Calculated properties

When a periodically ordered alloy containing 1 Hf_Ti per 8 Ti lattice sites in TiN [#225] (neutral Ti7HfN8 cell of symmetry Fm-3m, in tension along [100], other stresses relaxed) is calculated with r²SCAN, the interatomic distance of the most elongated Ti-N neighbor pair at 0% strain in tension is 2.103 angstrom, the interatomic distance of the most elongated Ti-N neighbor pair at 1% strain in tension is 2.128 angstrom, the interatomic distance of the most elongated Ti-N neighbor pair at 2.5% strain in tension is 2.165 angstrom, the interatomic distance of the most elongated Ti-N neighbor pair at 5% strain in tension is 2.229 angstrom, the interatomic distance of the most elongated Ti-N neighbor pair at 7.5% strain in tension is 2.295 angstrom and the interatomic distance of the most elongated Ti-N neighbor pair at 10% strain in tension is 2.363 angstrom.